Computed values

We ran HSE03 on a freestanding sheet of ZnIn₂Se₄ (remark: doubtful) and found that its computed largest energy gap near the Fermi level is 0.612 eV. We ran rVV10 on a sheet of Ca2PbI6 (P-31m) (2 layers) and found that its electron band mass is 0.69 m₀. We ran HSE06 on a neutral La-on-Al antisite (4-fold site) in LaPd2Al2 (P4/nmm) (30-atom cell, from the pure elements) (remark: doubtful: it includes the strain energy of another functional's geometry) and found that its formation energy E_f is 1.37 eV. We ran r2SCAN on Sc5SbAs3S (Imm2) and found that its D(E) averaged from about 0.4 eV below to about 0.4 eV above EF is 0.235 states/eV per atom and its energy relative to the composition-weighted average of Sc₅As₄S and Sc₅Sb₄S in their Immm forms is 23.26 meV per atom. When a neutral H interstitial in Ti6NbMoC4 (R3m) (24-atom cell) is calculated with r2SCAN, the maximum host-atom displacement is 0.014 Å. We ran r2SCAN+D3(BJ) on a freestanding sheet of AuBi₂F₁₂ (P-1) (2L) and found that its computed band-gap energy is 0.00 eV. When a sheet of TlOCl (Pmmn) (3 layers) is calculated with r2SCAN+rVV10, the electron affinity is 6.62 eV. When a neutral H interstitial in Pt5S5Se3Te2 (P3m1) (45-atom cell) is calculated with HSE06+D3(BJ), the D(E) averaged from about 0.4 eV below to about 0.4 eV above EF is 0.128 states/eV per atom. When the (001) surface plane of BaIrP (Cmce) (3.8-Å-thick slab) is calculated with PBEsol, the surface energy is 1.24 J m⁻². We ran HSE06 on the (110) surface plane of Fr₂NiCl₆ (Fm-3m) (3.6-Å-thick slab) and found that its surface energy is 0.12 J m⁻². When a Mn atom occupying a Fe lattice site in Sr₃RuFe₂O₉ (P-3m1) (1 of 6 replaced) is calculated with r2SCAN, the D(E) averaged from about 0.4 eV below to about 0.4 eV above EF is 0.155 states/eV per atom, the spin polarization near EF is 8.28 %, the total spin moment per cell is 33.87 μ_B and the largest on-site spin moment is 3.642 μ_B. When a Sr atom occupying a La lattice site in CaLa₃Bi₄ (Pm-3m) (1 of 12 replaced) is calculated with r2SCAN, the D(E) averaged from about 0.4 eV below to about 0.4 eV above EF is 0.807 states/eV per atom. When the (100) surface plane of Pd₆ZnSi (I4/mmm) (8.1-Å-thick slab) is calculated with r2SCAN, the D(E) averaged from about 0.2 eV below to about 0.2 eV above EF is 0.533 states/eV per atom. We ran r2SCAN on W7Mo (R-3m) and found that its a-axis length is 8.957 Å and its unit-cell parameter c is 10.97 Å. When the (11-20) surface plane of InGa₄Bi (P6/mmm) (11.8-Å-thick slab) is calculated with r2SCAN, the WF is 4.21 eV. When Cs₂MgBr₄ (I4/mmm) is calculated with PET-MAD-S 1.6 (machine-learned potential), the average volume per atom is 36.9 A^3/atom. We ran sX-LDA on a sheet of PtS2 (P63mc) (4 layers) (remark: doubtful) and found that its electron affinity is 5.37 eV. We ran WC on HgZnSn₂Sb₄ (I-4) and found that its B0 is 47 GPa. When the (110) surface of MnGaB (Cmmm) (11.1 Å film) is calculated with HSEsol, the net spin moment is 0.87 μB per atom. We ran r2SCAN on a slab cut parallel to the (110) plane of Sr₄RhAg₂ (thickness: approx. 13 Å, indexing: ordered cell) and found that its WF is 2.56 eV. When the (10-10) surface plane of Mo₃Co₃Al₂ (R32) (10.0-Å-thick slab) is calculated with r2SCAN+rVV10, the WF is 4.64 eV. When InGa2Al2B3P8 (P2) is calculated with DD-RSH-CAM, the computed band-gap energy is 1.34 eV. We ran PBEsol+DMFT on the (010) surface of ScNiP (Pnma) (7.4 Å film) and found that its largest long-lived d-shell local moment in the paramagnetic state is 0.052 μ_B and its largest instantaneous d-shell magnetic moment is 0.991 μ_B. We ran HISS on Fe₂PtPd (P4/mmm) (remark: doubtful: the run may have ended in a false, metastable or unconverged electronic or spin state) and found that its net spin moment is 1.79 μB per atom. When YNp₃H₈ (Pm-3m) is calculated with MACE-MPA-0 (machine-learned potential), the ΔHf is -0.33 eV per atom. We ran r2SCAN+D3(BJ)-ATM on N substituting for S (site 2 of 3) in Li3PS4 (Pmn21) (1 in 16) and found that its substitution energy is 2.32 eV. When an Ag atom occupying a Cd lattice site in CdAlSbTe (R3m) (1 of 7 replaced) is calculated with LDA (remark: doubtful: it includes the strain energy of another functional's geometry), the substitution energy is 1.03 eV. We ran HISS on the (100) surface plane of FeIr₂Pt (I-4m2) (3.8-Å-thick slab) and found that its computed band-gap energy is 0.00 eV. We ran OFR2 on MgSc2Zn (P4/mmm) and found that its D(E) averaged from about 0.2 eV below to about 0.2 eV above EF is 0.969 states/eV per atom. When the (001) surface plane of CrB₄ (Pnnm) (7.1-Å-thick slab) is calculated with r2SCAN+rVV10, the D(E) averaged from about 0.2 eV below to about 0.2 eV above EF is 0.254 states/eV per atom, the spin polarization near EF is -33.63 % and the largest on-site spin moment is 1.300 μ_B. When an As atom occupying a S lattice site (site 2 of 3) in Mg₆S₅Se (C2/m) (1 of 20 replaced) is calculated with BEEF-vdW, the total spin moment per cell is 0.998 μ_B and the largest on-site spin moment is 0.273 μ_B. We ran r2SCAN+rVV10 on a neutral Co-on-Zr antisite in Hf₂Zr₂Co₂In₅ (P2/m) (periodic cell with 33 atoms) and found that its D(E) averaged from about 0.4 eV below to about 0.4 eV above EF is 0.518 states/eV per atom, its spin polarization near EF is -2.19 %, its total spin moment per cell is 5.591 μ_B and its largest on-site spin moment is 2.063 μ_B.